Computed values

AlMe2Cl adsorbed on α-cristobalite SiO2(101) with 4.9 Si-H per nm², coverage 0.61 per nm², intact
functional: RPA@PBEsol//r²SCAN+rVV10
remark: not checked against measurements; counts from the monomer, though the vapour can be largely dimers
adsorption energy (negative if bound): -0.51 eV